First-principles data

HSE06 gives LuYLa2O6 in P-6m2 a formation energy from the elements of -3.42 eV per atom. PET-OMat-S (machine-learned potential) predicts that RhZrTi4 in P4/mmm has an average volume per atom of 17.4 Å³/atom. HSE06 gives GaTi6As2 in P-62m a bulk elastic modulus of 146 GPa. GGA-PBEsol gives Rh3Zr2Y in P4/mmm a D(E) averaged from about 0.2 eV below to about 0.2 eV above E_F of 0.801 states/eV per atom.